Computed values

Formula & Symmetry & System & Functional & Remark & Result \\
\hline
rock-salt magnesium monoxide & - & substitutional Tc impurity at the Mg site, charge -1, atom: Mg with 6 O at 1.98 to 2.11 Å, 4.2 Å from the defect & DFT (r2SCAN) & - & QTAIM atomic charge of Mg in the ground state 1.66 e; shift in the QTAIM atomic charge of Mg from its value in the defect-free crystal -0.01 e \\
Nb2N & P-31m & Mg migration by the interstitial mechanism & DFT (r2SCAN) & - & Bader charge of Mg in the lowest-energy configuration 1.40 e; μ(Mg) in the lowest-energy state 0 μB; relaxation volume in the lowest-energy state 19.2 Å³; shortest Mg–Nb interatomic distance in the most stable configuration 2.37 angstrom \\
clean (0001) surface of β-Si$_{3}$N$_{4}$ & - & Mg atom (in C5H5Mg; bonded to 2 C, and to 3 N and Si of the surface) of reacted MgCp2 (split into C5H5Mg (on N and Si) and C5H5 (on Si)), coverage 0.67 per nm² & r²SCAN on r²SCAN+rVV10 geometries & the surface is metastable, as it has a lower form; other products may be lower & atoms-in-molecules (AIM) charge on Mg in the ground state 1.64 e; QTAIM charge of Mg in the presence of the core hole, including the hole's charge 2.10 e; gain in QTAIM electron population of the adsorbate due to the core hole (exaggerates the charge transfer) 0.35 \\
cubic Sc2O3 & Ia-3 & Mg on Sc's site next to Zr on Sc's site, charge 0, on the Sc site with 6 O at 2.12 Å and the Sc site with 6 O at 2.08 to 2.16 Å, atom: Mg with 6 O at 2.09 to 2.17 Å, part of the defect & DFT (r2SCAN) & - & QTAIM atomic charge of Mg in the ground state 1.70 e \\
Mg_i in amorphous Ru$_{72}$B$_{28}$ & - & relaxed from the largest voids, mean over sites & DFT (r2SCAN) & a learned potential made the glass & Mg Bader charge in the transition state for the lowest-barrier migration hop 1.60 e; volume of the Bader basin of Mg at the easiest hop's saddle 4.9 Å³; Mg magnetic moment at the saddle point of the easiest hop 0 μB; first-neighbor distance of Mg at the saddle of the hop with the lowest activation energy 2.38 angstrom \\
tetragonal ditungsten nitride & I4$_{1}$/amd & Mg$_{i}$ diffusion & DFT (r2SCAN) & - & net Bader charge of the Mg atom in the transition state 1.55 e; magnetic moment of Mg at the transition state 0 μB; saddle-point relaxation volume 20.3 Å³; d$_{min}$(Mg-N) at the TS 2.08 angstrom; d$_{min}$(Mg-W) at the TS 2.24 angstrom \\